MS2 predicts that LiScS2 (R-3m) (at 8 GPa) has a theoretical smallest direct gap of 2.865 eV.